{"compound": "(111)-oriented YBi3O6 surface", "space_group": "No. 206", "method": "r²SCAN", "VBM depth below vacuum [eV]": 5.1}
{"compound": "LiSrAs", "space_group": "Pnma", "system": "(210) surface", "method": "r²SCAN", "VBM depth below vacuum [eV]": 3.9}
{"compound": "(100)-oriented Ba2UO5 surface", "space_group": "No. 15", "method": "r²SCAN", "VBM depth below vacuum [eV]": 3.5}
{"compound": "Ge2AsTe6", "space_group": "C2/c", "system": "(110) surface", "method": "r²SCAN+rVV10", "VBM depth below vacuum [eV]": 5.1}
{"compound": "(11-20)-oriented ordered Hg0.2Cd0.8S surface", "space_group": "No. 160", "method": "r²SCAN", "VBM depth below vacuum [eV]": 6.1}
{"compound": "(010)-oriented AgGaTeSe surface", "space_group": "No. 9", "method": "r²SCAN+rVV10", "VBM depth below vacuum [eV]": 5.6}
{"compound": "Ga2Si2O7", "space_group": "P21/c", "system": "(100) surface", "method": "r²SCAN+rVV10", "VBM depth below vacuum [eV]": 8.5}
{"compound": "(01-12)-oriented NiPtF6 surface", "space_group": "No. 148", "method": "r²SCAN", "VBM depth below vacuum [eV]": 8.5}
{"compound": "(0001)-oriented LiSbTeO6 surface", "space_group": "No. 163", "method": "r²SCAN", "VBM depth below vacuum [eV]": 8.1}
{"compound": "(11-20)-oriented CdGaAsS surface", "space_group": "No. 160", "method": "r²SCAN", "VBM depth below vacuum [eV]": 5.6}
{"compound": "K2NaCrF6", "space_group": "Fm-3m", "system": "(110) surface", "method": "r²SCAN+U", "VBM depth below vacuum [eV]": 5.8}
{"compound": "(010)-oriented Ba4Ag3Mn2O4Se4 surface", "space_group": "No. 72", "method": "r²SCAN", "VBM depth below vacuum [eV]": 4.1}
{"compound": "(013)-oriented Sc2TeS2 surface", "space_group": "No. 70", "method": "r²SCAN", "VBM depth below vacuum [eV]": 5.4}
{"compound": "(010)-oriented BaZnTe2O7 surface", "space_group": "No. 40", "method": "r²SCAN", "VBM depth below vacuum [eV]": 4.9}
{"compound": "(001)-oriented RbAlF4 surface", "space_group": "No. 127", "method": "r²SCAN+rVV10", "VBM depth below vacuum [eV]": 6.2}
{"compound": "(10-2)-oriented Sb3AsTe6 surface", "space_group": "No. 11", "method": "r²SCAN+rVV10", "VBM depth below vacuum [eV]": 4.7}
{"compound": "La3In5O12", "space_group": "Ia-3d", "system": "(110) surface", "method": "r²SCAN", "VBM depth below vacuum [eV]": 5.8}
{"compound": "(110)-oriented MnSn2O6 surface", "space_group": "No. 136", "method": "r²SCAN+U", "VBM depth below vacuum [eV]": 7.6}
{"compound": "(110)-oriented KGaTe2 surface", "space_group": "No. 122", "method": "r²SCAN+rVV10", "VBM depth below vacuum [eV]": 4.9}
{"compound": "(101)-oriented BaTe4O9 surface", "space_group": "No. 15", "method": "r²SCAN", "VBM depth below vacuum [eV]": 5.3}
{"compound": "Ca4CdS5", "space_group": "R3m", "system": "(11-20) surface", "method": "r²SCAN", "VBM depth below vacuum [eV]": 5.2}
{"compound": "(010)-oriented ordered Mg0.75Zn0.25S surface", "space_group": "No. 31", "method": "r²SCAN", "VBM depth below vacuum [eV]": 6.6}
{"compound": "(001)-oriented Y2HgO4 surface", "space_group": "No. 12", "method": "r²SCAN", "VBM depth below vacuum [eV]": 6.4}
{"compound": "(010)-oriented Lu2Te3 surface", "space_group": "No. 70", "method": "r²SCAN", "VBM depth below vacuum [eV]": 5.2}